Simulation summary

Mg2CdS3 [Cmc2_1] was studied in DFT-r2SCAN, where its mass density equals 3.04 g cm⁻³, its energy relative to the most stable decomposition products equals 13 meV/atom and its cohesive energy (E_coh) equals 3.59 eV per atom.